Calculated properties

Al3VZr2(02-21) surface [#166] by r2SCAN → E_vac − E_F 3.7 eV